Calculated properties

| Formula | System | Functional | Electronic density of states near the Fermi level (within about 0.4 eV) [states/eV per atom] |
|---|---|---|---|
| face-centered cubic Rh | Au on a lattice site (Au_Rh), 1 out of 27 | PBE | 1.346 |